Compound & Symmetry & System & Method & Result \\
\hline
Ca₄N₂ClI & R3̄m, No. 166 & point defect C_N, 1-in-8 replacement & HSE06 hybrid DFT & calculated widest DOS gap near the Fermi level EF 1.698 eV; calculated energy gap between occupied and unoccupied states 0.000 eV; total spin magnetic moment of the cell 1 μ_B \\
CdHg2S3 & Imm2 & - & DFT (PBEsol) & calculated band-gap energy 0.0 eV \\
Ir₃Sr₅O₁₂ & P6̄2m, No. 189 & - & HSE06 hybrid DFT & average DOS within approximately ±0.4 eV of the Fermi level 0.316 states/eV per atom \\
1T-niobium disulfide & - & point defect Li_Nb, 1-in-9 replacement & r²SCAN+D3(BJ) & unit-cell parameter a 3.417 Å; unit cell dimension c 5.801 Å; mean distance between the dopant and its 6 nearest neighbours 2.518 Å; per-atom volume change ΔV/V0 1.518 % \\